DFT results

r2SCAN meta-GGA predicts that Mg19SbCN9S2 (10-10) (P63/mmc) has a surface formation energy of 1.17 J/m².

DFT (PBEsol) predicts that Zr2Ir3Pt3 (111) (Pmmm) has a surface formation energy of 2.78 J/m².

r2SCAN meta-GGA gives the (10-10) surface of Hf3SbAs2 (P63/mmc) a surface formation energy of 0.88 J/m².

r2SCAN meta-GGA gives Cs3TlSc2Te6 (150) (C2/c) a surface formation energy of 0.12 J/m².